First-principles data

With DFT (PBEsol), we obtain for As incorporated on the Ge sublattice (site 3 of 3) in a sheet of GeP (1/18 substitution) a net spin moment of the cell of 0.998 μB and a largest spin moment on one atom of 0.065 μB.
With DFT-LDA, we obtain for Sb substituting for Hg in HgBa2CuO4 (space group P4/mmm) (1 in 4) (remark: doubtful) a substitution energy of -0.5 eV.
Calculations on a neutral Ge vacancy defect (9-fold site) in Ta5Ge3 (space group Fmmm) (supercell of 32 atoms) with WC (remark: doubtful: the average over energy may be far from the value at the Fermi level itself, and can even change the other way) yield a density of states within about 0.4 eV of the Fermi level of 0.370 states/eV per atom.
Calculations on Ge incorporated on the N sublattice (next to 3 Al and 1 In) in Al3InSc2N6 (space group P31m) (1/18 substitution) with TPSS (remark: doubtful: it includes the strain energy of another functional's geometry) yield a substitution energy of 4.5 eV.
With DFT (PBE), we obtain for the (001) surface of IrNa4O4 (space group I4/m) (9.4 Å slab) (remark: doubtful: it includes the strain energy of another functional's geometry) a surface energy of 0.4 J/m2.
With DFT-LDA, we obtain for a neutral Ge vacancy defect in ordered Si0.5Ge0.5O2 (space group Cmmm) (24-atom supercell, elemental reference states) (remark: doubtful: it includes the strain energy of another functional's geometry) a formation energy of 11.7 eV.
With DFT-LDA, we obtain for the (100) surface of Ga2S3 (space group Imm2) (5.4 Å slab) an ionization potential of 6.3 eV.
With SCC-DFTB (tight binding), we obtain for a neutral Ag interstitial in 4H-Ag (space group P63/mmc) (36-atom cell, from the pure elements) a formation energy of 1.6 eV.